Simulation summary

Task: estimate the HISS result for a 2D form of I2S2Ti (P-1) (2-layer slab).
Answer: electron affinity (EA) 4.58 eV

Task: estimate the r²SCAN+D3(BJ)-ATM result for a (010) slab of AlBiCa2O6 (P21/c) (film thickness 11.1 Å).
Answer: electron affinity (EA) 5.22 eV

Q: What does HISS give for a (010) slab of SScSe (P-1) (film thickness 9.6 Å)?
A: The electron affinity (EA) is 3.68 eV.

Q: What does rev-vdW-DF2 give for a 2D form of BaSSe (Cmcm) (layer number N = 1)?
A: The electron affinity (EA) is 3.41 eV.

Q: What does r²SCAN give for a (110) slab of CdKO2Rb (I4mm) (film thickness 11.3 Å)?
A: The electron affinity (EA) is 2.04 eV.

Task: estimate the rev-vdW-DF2 result for a 2D form of HHgI (P1) (2-layer slab).
Answer: electron affinity (EA) 4.59 eV

Q: What does LDA+U give for a sheet of CrSCl (Pmmn) (1 layer)?
A: The electron affinity (EA) is 6.05 eV.

Task: estimate the GGA-PBEsol result for a neutral missing In atom (VIn) in a sheet of InNbO3 (30-atom host supercell) (remark: doubtful).
Answer: electron affinity (EA) 4.82 eV

Task: estimate the DFT-LDA result for a (10-10) slab of Al3As2Sb (P63mc) (film thickness 7.1 Å).
Answer: electron affinity (EA) 3.96 eV

Q: What does rev-vdW-DF2 give for a 2D form of F2OV (Imm2) (2-layer slab)?
A: The electron affinity (EA) is 6.18 eV.

In the lab, AlAs (zincblende, F-43m) shows an electron affinity of 3.51 eV (298 K).
Task: estimate the TPSS result for a (110) slab of AlAs (film thickness 8.0 Å).
Answer: electron affinity (EA) 4.24 eV

Q: What does HSE give for a film, in (10-10) orientation, of Be3N2 (t ≈ 7 Å, outermost Be atoms replaced with Zn)?
A: The electron affinity (EA) is 2.13 eV.